Calculated properties

DFT (PBEsol) gives L10 NiFe (110) (10.5 Å film) an E_vac − E_F of 4.74 eV.
r2SCAN meta-GGA gives orthorhombic WGeSi (001) in Cmcm, No. 63 (7.0 Å film) an E_vac − E_F of 4.41 eV.